reaction Mo(PhEt)2* → Mo(PhEt)* + PhEt* on Mo(110) precovered with 4.6 H per nm², 1.75 nm² cell, PhEt: ethylbenzene by harmonic transition-state theory on RPBE//rev-vdW-DF2 (remark: the path may rise further; only an estimate, as no saddle converged; may be too fast, as any rise to the separated fragments isn't counted; the reactant is unbound in this method, so this means little) → log10 of the forward rate constant in s⁻¹ (200 °C) 1.8, log10 of the forward rate constant in s⁻¹ (300 °C) 3.6, log10 of the forward rate constant in s⁻¹ (400 °C) 4.8
a-GaZnO (Ga:Zn = 1:5), O atom (neighbours Zn at 1.81 Å (which has 3 O), Zn at 1.98 Å (4 O), Zn at 2.01 Å (4 O); 3.54 Å from the defect) at interstitial H (charge -1; as H on metal; nearest metals Zn at 1.6 Å, Zn at 1.8 Å, Zn at 2.6 Å, Ga at 2.9 Å and Zn at 3.2 Å) by LAK ΔSCF on r2SCAN geometries (remark: not checked against measurements; a learned potential made the glass; usually not the lowest form at this charge; without the cell's charged background, about 0.2 eV higher per unit of positive charge) → core-level O 1s binding-energy shift (relative to its element's mean in the defect-free film) -0.30 eV
aqueous reaction Si(OH)₂NH(SiH₂NH) (ring cluster model of silicon nitride) + H₃PO₄ with Si–N cleavage at Si(OH)₂-NH, 3 further explicit waters, etchant at 1 mol/L, associative path by ωB97M-V/SMD//B3LYP-D4 (remark: this method missed its lab check) → electronic energy of the reactant complex relative to the separated reactants -70.0 kJ/mol, electronic energy of the intermediate relative to the separated reactants (adduct) -129.8 kJ/mol, electronic energy of the second transition state relative to the separated reactants (Si-N breaks) -122.5 kJ/mol, electronic energy of the product complex relative to the separated reactants -194.5 kJ/mol
few-layer MoSe₂ (N = 3, stacking order AbA BcB CbC), sites lettered from the bottom, anions in capitals by rev-vdW-DF2 (remark: not checked against measurements) → valence band maximum relative to the vacuum above -5.285 eV, conduction band minimum relative to the vacuum above -4.277 eV
Si(100)-(2×1) surface with one NH₂ and one H per dimer and all NH₂ groups aligned on one side of the row, aniline adsorbed, 1.18 nm² cell by transition-state theory on HSE06-D3(BJ)//r2SCAN+rVV10 (remark: not checked against measurements) → Arrhenius activation energy of molecular desorption (250 °C) 0.62 eV, log10 of the rate constant of molecular desorption in s⁻¹ (150 °C) 9.4, log10 of the rate constant of molecular desorption in s⁻¹ (250 °C) 10.9, log10 of the rate constant of molecular desorption in s⁻¹ (350 °C) 11.8, log10 of the rate constant of molecular desorption in s⁻¹ (450 °C) 12.5
a-InGaZnO₄ cooled at a rate of 270 × 10¹² K/s, O atom (bonded to 2 In and 1 Ga; 2.53 Å from the defect) at interstitial H (charge -1; as H on metal; nearest metals Zn at 1.6 Å, In at 1.8 Å, Zn at 3.0 Å, Ga at 3.2 Å and In at 3.3 Å) by HSE06 on r2SCAN geometries (remark: such values missed their lab check; a learned potential made the glass; usually not the lowest form at this charge; includes a lasting rearrangement of the glass) → quadrupole coupling C_Q of ¹⁷O 6.24 MHz
CoSi₂ (cobalt disilicide) (Fm3̄m), substitutional Cu impurity at the Si site (Cu(Si)), rich limits set by the pure elements or spontaneous vacancies, ignoring other compounds by r2SCAN (remark: not checked against measurements) → solution energy (Co-rich, Cu from bulk Cu) 1.05 eV, solution energy (Si-rich, Cu from bulk Cu) 1.66 eV
one Pt atom filling a single Ir vacancy 2.3 Å beneath the Al/Ir-terminated (110) facet of IrAl by rev-vdW-DF2 (remark: this method missed its lab check on pure metals) → substitution energy (Pt taken from solid Pt, Ir returned to solid Ir) -0.16 eV, segregation energy (from the like site 4.4 Å deep, negative if this site is favored) -0.34 eV